Calculated properties

Q: What does GGA-PBEsol give for intermetallic Ni2In3 [P-3m1]?
A: The mean density of states in a window of roughly ±0.4 eV centred on E_F is 0.344 states/eV per atom.

Task: estimate the r2SCAN+D3(BJ) result for substitutional tantalum on the niobium site in niobium molybdenum sulfide (NbMoS4) [Cm] (25% Ta) (remark: doubtful).
Answer: mean density of states in a window of roughly ±0.4 eV centred on E_F 0.400 states/eV per atom

Q: What does GGA-PBE give for a neutral carbon vacancy in antiperovskite AlSc3C (40-atom cell)?
A: The mean density of states in a window of roughly ±0.4 eV centred on E_F is 0.373 states/eV per atom.

Task: estimate the GGA-PBE result for a neutral aluminum-on-molybdenum antisite (next to 12 Al) in intermetallic Mo2CuAl5 [P4/mmm] (32-atom cell).
Answer: mean density of states in a window of roughly ±0.4 eV centred on E_F 0.296 states/eV per atom

Q: What does revTPSS give for substitutional boron on the carbon site (next to 3 Si and 1 Sn) in GeSiCSn [Pm] (16.7% B)?
A: The mean density of states in a window of roughly ±0.4 eV centred on E_F is 0.096 states/eV per atom.

Task: estimate the GGA-PBE result for a neutral titanium vacancy in A15 IrTi3 [Pm-3n] (32-atom cell).
Answer: mean density of states in a window of roughly ±0.4 eV centred on E_F 1.325 states/eV per atom

Task: estimate the GGA-PBEsol result for substitutional copper on the lithium site (next to 2 Fe, 4 Li and 4 N) in lithium iron nitride [C2/c] (1 in 12).
Answer: mean density of states in a window of roughly ±0.4 eV centred on E_F 0.388 states/eV per atom, spin polarization near the Fermi level -28.91 %, net μ_spin per cell 3.293 μB and maximum local spin moment 0.877 μB

Task: estimate the GGA-PBE result for Ti2CGe MAX phase [P63/mmc].
Answer: mean density of states in a window of roughly ±0.4 eV centred on E_F 0.418 states/eV per atom

Q: What does GGA-PBEsol give for a neutral titanium-on-aluminum antisite (site 2 of 2) in intermetallic TiNbRu4Al2 [P4/mmm] (32-atom cell)?
A: The mean density of states in a window of roughly ±0.4 eV centred on E_F is 0.518 states/eV per atom.

Q: What does optB88-vdW give for substitutional mercury on the zinc site in B2 ZnY [Pm-3m] (1 in 16)?
A: The mean density of states in a window of roughly ±0.4 eV centred on E_F is 0.912 states/eV per atom.

Task: estimate the GGA-PBE result for Pd substituting for Ru in TaRuCo2 [P4/mmm] (12.5% Pd).
Answer: mean density of states in a window of roughly ±0.4 eV centred on E_F 1.084 states/eV per atom

Task: estimate the GGA-PBE result for a neutral silicon-on-molybdenum antisite in tungsten molybdenum silicide (WMoSi4) [Cmmm] (36-atom cell).
Answer: mean density of states in a window of roughly ±0.4 eV centred on E_F 0.241 states/eV per atom